DFT results

N on O's site near the interface of amorphous Al2O3 on amorphous InGaZn4O7, 0.3 Å into the amorphous Al2O3 from interface 1, at a site bonded to 1 Al + 1 Ga + 2 Zn / TASK (remark: one site in one model; a metastable level in HSE06; the glass itself may hold the carrier; includes a wider rearrangement of the stack; not converged with the cell's size; the same calculation in HSE06 missed its lab check) / +4/+3 CTL referenced to the VBM of amorphous InGaZn4O7 0.28 eV / +1/0 CTL referenced to the VBM of amorphous InGaZn4O7 0.23 eV
N substituting for O near the a-HfO2/a-InGaZn4O7 interface, d = 0.7 Å from interface 2 into a-HfO2, local coordination 3 × Hf / TASK (remark: one site in one model; a metastable level in HSE06; not converged with the cell's size; the same calculation in HSE06 missed its lab check) / +1/0 CTL referenced to the VBM of amorphous InGaZn4O7 1.49 eV